Computed values

Within HSE06, the (010) face of PbSnS2 [C2/m] (slab thickness = 8.2 Å) is found to have a CBM depth below vacuum of 3.15 eV.